First-principles data

GGA-PBEsol gives ScAl3 (Pm-3m) (on the lattice of ScPt3) a N(E) within ~0.2 eV of EF of 0.278 states/eV per atom, an avg. Fermi velocity vF of 8.275 10⁵ m/s, a Drude ħω_p (rms average over x, y and z) of 5.978 eV and a directionally averaged resistivity–mean free path product of 12.49 10⁻¹⁶ Ω m².

DFT-LDA gives AuLi₃ (Fm3̄m) a N(E) within ~0.2 eV of EF of 0.328 states/eV per atom and an avg. Fermi velocity vF of 7.231 10⁵ m/s.